Simulation summary

Compound & Case & Theory & Remark & Mean Bader charge ⟨q_Ge⟩ of its bonding partners before the recoil [e] \\
\hline
initially bare Ge(100), with buckled dimers (p(2×2)), then modified (added HF: 4.7 per nm²) & recoil ejection of H from the surface, kick along the outward normal to the H atom, which has 1 H-Ge bond to the surface and lies 0.16 Å below the highest atom, 1.28 nm² cell at 0 K & DFT (r2SCAN) & Bader's method divides the host's own bonds unreliably & 0.95 \\